Computed values

Crystal & Symmetry & System & Theory & Remark & Result \\
\hline
TiN & Fm-3m & Bi migration by the vacancy mechanism, on N's site, paired with a vacancy of N & r2SCAN & not checked against measurements; activation energies built on it missed their lab check & migration barrier in all three dimensions 3.02 eV; highest saddle-point energy for solute jumps, relative to the most stable solute–vacancy pair 2.08 eV \\
diffusion of the interstitial H in bulk fluorite CoSi2 & - & - & PBEsol & not checked against measurements & migration energy (E_m) 0.30 eV \\